First-principles data

| crystal | space group | system | measured | method | result |
|---|---|---|---|---|---|
| Ca₃SnTe₄ | No. 166 | - | - | HSE06 | calculated minimum vertical gap between the valence and conduction bands 1.92 eV |
| Ga₂MgN₄Si | No. 31 | - | - | G0W0 with spin-orbit coupling | calculated band-gap energy 5.0 eV |
| Mg₆S₅Se | No. 12 | - | - | r2SCAN | density 2.95 g cm⁻³; decomposition energy (negative if stable) 9 meV atom⁻¹; E_coh per atom 3.93 eV per atom |
| Sn4TeS3 | Pm | - | - | r2SCAN+rVV10 | magnetic moment per atom 0.0 μ_B/atom |
| LaO₁₂Sr₃Ta₃ | No. 160 | - | - | r2SCAN with the gap of HSE06, with independent particles | highest principal refractive index n_max (λ → ∞) 2.09; effective single-oscillator energy 9.1 eV |
| KC₃O₅N₄H | No. 2 | - | - | r2SCAN+rVV10 | formation energy -0.3 eV per atom |
| Bi₂In₂Se₅ | No. 160 | - | - | r2SCAN+rVV10 | formation energy -0.5 eV per atom |
| Ho₃Y | No. 194 | - | - | PBEsol | formation energy 0.0 eV per atom |
| Ga₃Hf₂Sc | No. 38 | - | - | r2SCAN | formation energy -0.6 eV per atom |
| In₂Mg₅ | No. 72 | - | - | r2SCAN | modulus of rigidity 21 GPa; Young modulus 55 GPa |
| purple plague (Al₂Au) | No. 225 | - | formation enthalpy -30.2 kcal/mol (298 K) | r2SCAN | formation energy -0.5 eV per atom |
| SrPd4Ag8 | I4/mmm | - | - | Meep, on r2SCAN | wire grid polariser extinction ratio (ER) at 365 nm 19.1 dB; wire grid polariser transmission at 365 nm 63 % |
| Ag3SnTe3 | P21/c | - | - | HSEsol | formation energy -0.1 eV per atom |
| Fe₅Ir₃ | No. 166 | (10-11) face | - | r2SCAN+rVV10 | surface formation energy 2.5 J/m^2 |
| Fe₂Si₂Th | No. 139 | - | - | r2SCAN+rVV10 | plasma frequency anisotropy ωp,mid/ωp,max along the principal axes 1; solar-weighted absorptance of a planar surface 49 %; visible light transmittance of a film 10 nm thick 35 %; localized surface plasmon resonance quality factor −ε1/ε2 at 633 nm 0.00; reflectance at 633 nm 45 %; variation of reflectance R with polarisation at 633 nm 11 points |
| CaGa₂O₈Si₂ | No. 2 | - | - | r2SCAN+rVV10 | largest longitudinal-mode acousto-optic figure of merit 1.36 10⁻¹⁵ s³/kg; maximum n⁷p²/(ρv) for Brillouin scattering 59.0 10⁻⁹ m² s/kg; mean refractive index change per unit pressure 3.63 10⁻³ per GPa; maximum stress-optic coefficient 6.61 per TPa |